First-principles data

According to r2SCAN, H interstitial in low-density amorphous InGaZnO₄ (5.24 g/cm³) (charge +1, as a hydroxyl whose O is bonded to In at 2.13 Å, In at 2.19 Å, with the next O 1.78 Å from H) (remark: a learned potential made the glass; this method's wavenumbers just missed their lab check) has an O-H stretching frequency in the harmonic approximation of 3275 cm^-1, a d(O–H) of 0.987 angstrom and a net Bader charge of H of 0.61 e.